{"compound": "6R-tantalum diselenide", "system": "W_Ta defect (site 1 of 2), sublattice concentration 1/8", "method": "r2SCAN+rVV10", "near-Fermi-level density of states (DOS, window half-width ≈ 0.4 eV) [states/eV per atom]": 0.574}
{"compound": "Sr2Ru2As2N", "space_group": "C2/m", "system": "P_As defect, sublattice concentration 1/8", "method": "r²SCAN", "near-Fermi-level density of states (DOS, window half-width ≈ 0.4 eV) [states/eV per atom]": 0.473}
{"compound": "Hf2Zr3C2N3", "space_group": "Cm", "method": "GGA-PBEsol", "near-Fermi-level density of states (DOS, window half-width ≈ 0.4 eV) [states/eV per atom]": 0.235}
{"compound": "hR24-tungsten triboride", "system": "C_B defect, sublattice concentration 1/24", "method": "optB88-vdW", "near-Fermi-level density of states (DOS, window half-width ≈ 0.4 eV) [states/eV per atom]": 0.133}
{"compound": "hcp Fe", "space_group": "P63/mmc", "system": "Cu substituting for Fe, 1 in 36", "method": "r²SCAN", "near-Fermi-level density of states (DOS, window half-width ≈ 0.4 eV) [states/eV per atom]": 0.978, "spin polarization near E_F [%]": -70.96, "largest on-site spin moment [μ_B]": 2.618}
{"compound": "VCrIrSi", "space_group": "F-43m", "method": "LDA", "near-Fermi-level density of states (DOS, window half-width ≈ 0.4 eV) [states/eV per atom]": 0.555}
{"compound": "Ru2NiCu", "space_group": "P4/mmm", "system": "Li_Cu defect, sublattice concentration 1/9", "method": "WC", "near-Fermi-level density of states (DOS, window half-width ≈ 0.4 eV) [states/eV per atom]": 1.255}
{"compound": "CaGa4", "space_group": "I4/mmm", "system": "Na substituting for Ca, 1 in 9", "method": "HSE", "remark": "doubtful", "near-Fermi-level density of states (DOS, window half-width ≈ 0.4 eV) [states/eV per atom]": 0.216}